Within r²SCAN, orthorhombic Sc$_3$Zr$_5$Co$_4$Si$_8$ (#25) (remark: the magnetic order is undecided) is found to have a magnetization M of 0.1 μ_B/atom.
Within r²SCAN, Ba2MgF6 (P-3m1) is found to have a magnetization M of 0.0 μ_B/atom.
Within PBE, rhombohedral Cs$_3$Bi$_7$ (#146) is found to have a magnetization M of 0.0 μ_B/atom.
tetragonal ordered Mg$_{0.8}$Zn$_{0.2}$Zr (#99) was studied in r²SCAN, where its magnetization M equals 0.0 μ_B/atom.
Within r²SCAN, tetragonal NaCoS$_2$ (#122) is found to have a magnetization M of 0.0 μ_B/atom.
V3O7 (Cc) was studied in r2SCAN+U, where its magnetization M equals 0.1 μ_B/atom.
Within r2SCAN+U, trigonal Y$_2$Mn$_6$O$_9$ (#162) is found to have a magnetization M of 0.0 μ_B/atom.
WReRuGa (F-43m) was studied in PBE, where its magnetization M equals 0.0 μ_B/atom.
NaTl2CeI6 (Fm-3m) was studied in r2SCAN+U (remark: the magnetic order is undecided), where its magnetization M equals 0.1 μ_B/atom.
Within PBE, tetragonal lead bromide iodide (#87) is found to have a magnetization M of 0.0 μ_B/atom.
hexagonal NaLiBeF$_4$ (#173) was studied in r²SCAN, where its magnetization M equals 0.0 μ_B/atom.
Within r²SCAN, monoclinic Ba$_4$PbBiO$_8$ (#10) is found to have a magnetization M of 0.0 μ_B/atom.